an O vacancy with added 2 F near the interface of SiO2 on Si0.5Ge0.5(001) strained to Si, 0.3 Å into the Si0.5Ge0.5 from interface 1; TASK (remark: one site in one model; shallow levels aren't counted); stable charge state across the Si0.5Ge0.5 band gap: 0.00 e
α-quartz SiO2(10-10) with 7.6 vicinal silanols per nm², after adsorbing 0.8 HF per nm², 1.31 nm² cell; r2SCAN+rVV10; HOMO level of the slab's upper half relative to vacuum: -8.35 eV; conduction band minimum of the slab's upper half relative to vacuum: -1.56 eV
reaction Mo(N(CH3)2)4(g) + 17/6 AlH3(N(CH3)3)(g) → Mo(s) + 17/6 AlH2(N(CH3)2)(g) + 17/6 N(CH3)3(g) + HN(CH3)2(g) + 3/4 H2(g) + 1/12 N2(g) + 1/3 CH4(g); optB88-vdW//rev-vdW-DF2 (remark: this method missed its lab check, putting depositions too far uphill); E_elec(products) − E_elec(reactants): -0.08 eV; free energy change of the reaction at 200 °C, 1 bar of each gas: -3.01 eV; free energy change of the reaction at 300 °C, 1 bar of each gas: -3.59 eV; free energy change of the reaction at 400 °C, 1 bar of each gas: -4.16 eV
bixbyite In2O3 [Ia-3], N on O's site, charge -1, no free-carrier scattering, 1e20 defects/cm³; HSE06 (partly with r2SCAN force constants) + T-matrix and Boltzmann transport (remark: the same calculation in r2SCAN missed its lab check on dopants that give free carriers; the defect's scattering is probably a little low); reduction in lattice thermal conductivity at room temperature: 1.6 %; thermal resistivity increment ΔW (300 K): 1.3 m K/kW
SiHBr3 on Si-terminated ZrSi2(021) (cell axes c < a < b); RPBE//rev-vdW-DF2 (remark: the same calculation in rev-vdW-DF2 missed its lab check); adsorption energy (negative values indicate binding): 0.29 eV; E_f [HBr(g)/SiH4(g)/H2(g) reference]: -1.76 eV
shorted BaTiO3-based FeCAP (P4mm phase, (001) orientation) with Pt(001) electrodes, 25 cation planes thick, ending in BaO, fcc Pt strained to fit the film, abrupt single-domain model; r2SCAN+rVV10 (remark: the same calculation in HSE06 missed its lab check); Φn (P pointing away from the interface): 0.60 eV; Schottky barrier for electrons ΦBn (P toward the contact): 1.07 eV; Φp (P pointing away from the interface): 1.64 eV; hole SBH at the interface on the head side of the polarization vector: 1.16 eV
GaAlAs2 (P-4m2) with Zn on 6.25% of the Al sites (6.8×10²⁰ cm⁻³), ordered alloy, periodic array of neutral dopants, at the undoped r2SCAN lattice, no spin-orbit coupling; LAK on r2SCAN geometries (remark: not checked against measurements); free holes per dopant: 1
InGaZnO4 [P2/m], interstitial F next to interstitial F, with its cations ordered, net spin 0 μB at charge 0 and 1 μB at charge -1, in a metastable form at charge 0; DD-r2SCAN (remark: it has rearranged away from the named sites; one charge is never the lowest (negative U)); configuration-coordinate difference ΔQ between the q = 0 and q = -1 equilibrium geometries: 10.51 amu^½ Å; largest single-atom relaxation between charge states 0 and -1: 1.76 Å
reaction TiF4(g) + 3/2 Si2H6(g) → TiSi2(s) + SiF4(g) + 9/2 H2(g); CCSD(T) with measured sublimation enthalpies and rev-vdW-DF2's formation energy of the solid; enthalpy change of the reaction at 298 K: -2.93 eV
amorphous multicomponent oxide with In, Ga and Zn cations in a mole ratio of 1:2:1, Ga atom (neighbours O at 1.88, 1.88, 1.95, 2.02 and 2.08 Å; nearest metal Ga at 2.78 Å; 3.63 Å from the defect) at an O vacancy (charge +2; the missing O was bonded to 1 In and 3 Ga; nearest metals In at 2.0 Å, Ga at 2.3 Å, Ga at 2.3 Å, Ga at 2.6 Å and Ga at 3.4 Å); LAK ΔSCF on r2SCAN geometries (remark: not checked against measurements; a learned potential made the glass; includes a lasting rearrangement of the glass; without the cell's charged background, about 0.2 eV higher per unit of positive charge); Ga 2p BE shift vs. mean Ga BE of the defect-free film: 0.55 eV
α-AlF3(11-20), reaction AlI2* + F* → Al vacancy + AlFI2(g) at a top Al atom (originally bonded to 5 F), 1.39 nm² cell; r2SCAN+rVV10 (remark: not checked against measurements; a state may be metastable); energy to desorb the etch product: 3.63 eV
YMg2Cu9 [P63/mmc], r2SCAN structure; r2SCAN + Boltzmann transport with a constant mean free path (remark: this method missed its lab check; the bands' parts of the mean Hall coefficient nearly cancel, so unequal scattering could change even its sign; so anisotropic that a polycrystal's value can lie far from the mean); ordinary Hall effect (OHE) coefficient in a weak a-axis magnetic field at 295 K (negative for electrons): 2.06 ×10⁻¹⁰ m³/C; weak-field ordinary Hall constant at 295 K for a c-axis field (positive if hole-like): -1.83 ×10⁻¹⁰ m³/C; orientationally averaged weak-field ordinary Hall coefficient at 295 K: 0.767 ×10⁻¹⁰ m³/C
hexagonal GaN, Mg_Ga-Cd_Ga, charge 0, spin 1, about Cs symmetry, nucleus: Ga with 4 N at 1.90 to 1.95 Å, 3.98 Å from the atom with the most spin, mean of 2 alike; r2SCAN on HSE06 geometries (remark: the isotropic part lacks core polarization; in a test radical the isotropic part was over 25% off the all-electron value); A_iso(⁶⁹Ga): -35.3 MHz; axial hyperfine coupling constant b of ⁶⁹Ga (with A∥ = a + 2b): 1.00 MHz
wurtzite ZnS with Ca on 4.17% of the cation sites, stress-free, one quasi-random Zn46Ca2S48 cell; HSE06 on r2SCAN+rVV10 geometries (remark: this method missed its lab check); computed energy gap (counting any defect levels): 3.5 eV
reactant-side complex in the gas-phase protolytic ligand exchange RuCl4 + (CH3)2NNH2 → Ru(CH3N(CH3)NH)Cl3 + HCl, singlet; PW6B95-D3(BJ)//ωB97X-D3(BJ) (remark: not checked against measurements; a ground state's spin is unsure); relative enthalpy at 298 K (vs. separated reactants): -112.1 kJ mol⁻¹
Si(001)-2×1 surface without adsorbates, band of the antisymmetric Ge-H stretch of GeH2 bonded to two Ge (one mode per cell) at the reacting site after the step Ge2H6(g) → Ge2H5* + H* (at neighbouring atoms of two dimers in one row (bare Si and bare Ge)), 2.4 nm² cell; rev-vdW-DF2 (remark: not checked against measurements; the product may have lower forms); infrared intensity per cell for polarization perpendicular to the surface: 3.0 km/mol
anatase TiO2 [I41/amd], La migration by the interstitial mechanism, path: the lowest for long-range travel within one plane, charge +3; HSE (remark: a rival form or path lies close; not checked against measurements); ΔVm (> 0 if the migration barrier rises under compression): -7.6 Å^3; biaxial strain sensitivity of the activation energy for migration, (001) plane, tension positive: -7 meV/%; (∂Em/∂ε)_min over orientations, uniaxial stress along [100], tension positive: -52 meV/%; (∂Em/∂ε)_max over orientations, uniaxial stress along [100], tension positive: 46 meV/%
amorphous ternary oxide containing gallium and zinc in a mole ratio of 1 to 1, O atom (bonded to 1 Ga and 2 Zn at 1.85 to 1.93 Å), defect-free, quenched sample 3; LAK on r2SCAN geometries (remark: such values missed their lab check; a learned potential made the glass); C_Q(¹⁷O): 4.56 MHz
free-standing (111) slab of polar orthorhombic (Pca21) ZrO2 with 6 cation layers, polar axis c, with 1 × (OH⁻ added on the positive face and H⁺ added on the negative face), doped with 1 Ge for Zr per 46 Å² cell, dopants in the middle layers; one-shot HSE06 on r2SCAN+rVV10 orbitals and geometries (remark: not checked against measurements; sensitive to the arrangement of H; the k-mesh can miss a band edge); ionization energy (IE) of the surface toward which the polarization points: 7.31 eV; IP (P⁻ surface): 6.56 eV; EA (positive polar face): 2.31 eV; electron affinity of the negative polar surface: 1.56 eV; computed energy gap (counting any surface states): 5.0 eV
vapor-phase ligand redistribution TaBr5 + Al(N(CH3)2)3 → Ta(N(CH3)2)Br4 + Al(N(CH3)2)2Br; ωB97X-D3(BJ); d(Ta–N) of the new bond in the first product: 1.90 Å; Mayer bond order (MBO) of the newly formed Ta–N bond in the first product: 1.37; Hirshfeld atomic charge of tantalum in product 1: 0.55 e; newly formed Al–Br bond distance in product 2: 2.26 Å; Mayer's bond order for the new aluminum-bromine bond in the second-listed product: 1.12; charge on the aluminum centre in the second product by Hirshfeld partitioning: 0.54 e
ordered inverse spinel Zn2SnO4 [P4_122], Au_i; DD-RSH-CAM (remark: a lower state may be missing; the guest may have taken a host atom's site; spin-orbit coupling matters here, and is left out; less sure for a partly filled d or f shell; the host's gap may be too wide; this method missed its lab check); (4+/3+) CTL above the VBM: 1.60 eV; (4+/3+) CTL below the CBM: 3.18 eV; (3+/1+) CTL above the VBM: 1.88 eV; (3+/1+) CTL below the CBM: 2.90 eV
F in a subsurface interstitial site below the N-terminated (10-11) face of TaN in the ε phase, 1.2 F atoms/nm², most stable site 2.15 to 4.3 Å deep; r2SCAN+rVV10 on rescaled rev-vdW-DF2 geometries (remark: the same calculation in rev-vdW-DF2 missed its lab check on pure metals); solution energy E_sol of F relative to HF(g) − ½ H2(g) (E_sol < 0 exothermic): 1.21 eV; energy referenced to fluorine adsorbed on the surface: 3.81 eV
polar orthorhombic (Pca21) ZrO2 with Sr on 6.25% of the cation sites and W on 6.25% of the cation sites, stress-free, one quasi-random Zr28Sr2W2O64 cell, uniform polarization reversal with oxygen crossing the cation planes, through Pbcm; r2SCAN+rVV10 (remark: this method missed its lab check; real films switch at far lower fields); intrinsic coercive field from the maximum slope of the switching path, forward: 13.7 MV/cm; intrinsic coercive field from the maximum slope of the switching path, backward: 13.4 MV/cm
wurtzite AlN [P63mc], B on Al's site next to interstitial N, charge +2, spin 1/2, about Cs symmetry, nucleus: B with 3 N at 1.45 to 1.47 Å, part of the defect, 1.45 Å from the atom with the most spin; r2SCAN on HSE06 geometries (remark: in a test radical the isotropic part was over 25% off the all-electron value); ¹¹B Fermi contact term A_iso: -24.0 MHz; b(¹¹B) (A∥ = a + 2b): 2.19 MHz